LDA gives ordered Ta0.5Nb0.5As (space group Pc, no. 7) an E_mix (ref. NbAs and TaAs, both I41md) of -1.661 meV/atom.